Simulation summary

LiCu$_{2}$Sn in P6$_{3}$/mmc, no. 194 / r2SCAN+rVV10 / formation enthalpy: -0.2 eV atom⁻¹
Na$_{8}$S$_{3}$ in R$\bar{3}$m, no. 166 / DFT (PBEsol) / formation enthalpy: -0.8 eV atom⁻¹
LuRhH$_{6}$ in F$\bar{4}$3m, no. 216 / DFT (r2SCAN) / formation enthalpy: -0.5 eV atom⁻¹
Sn(NH$_{2}$)$_{2}$ in Cmc2$_{1}$, no. 36 / r2SCAN+rVV10 / formation enthalpy: -0.2 eV atom⁻¹